{"formula": "InGa2As2Sb", "sg": "Cm, monoclinic", "xc": "AM05", "remark": "doubtful: it includes the strain energy of another functional's geometry", "formation energy [eV/atom]": -0.17}
{"formula": "SrPtGa", "sg": "P6_3/mmc, hexagonal", "xc": "HSE06", "remark": "doubtful: it includes the strain energy of another functional's geometry", "formation energy [eV/atom]": -0.86}
{"formula": "SrCaLaTaO6", "sg": "Cm", "xc": "SevenNet-0 (machine-learned potential)", "formation energy [eV/atom]": -3.13}
{"formula": "MgCN2", "sg": "R-3m, rhombohedral", "experiment": "formation enthalpy -61 kcal/mol (298 K)", "xc": "RPA@r2SCAN", "formation energy [eV/atom]": -0.67}
{"formula": "Cd4Br3Cl5", "sg": "Pm, monoclinic", "xc": "rVV10", "formation energy [eV/atom]": -1.22}
{"formula": "MnFe2Ni3", "sg": "P2/m, monoclinic", "xc": "PBEsol", "formation energy [eV/atom]": -0.01}
{"formula": "ScInAl2O6", "sg": "P-3m1, trigonal", "xc": "r2SCAN", "formation energy [eV/atom]": -3.10}
{"formula": "ScRbO2", "sg": "P6_3/mmc, hexagonal", "xc": "MS0", "formation energy [eV/atom]": -2.62}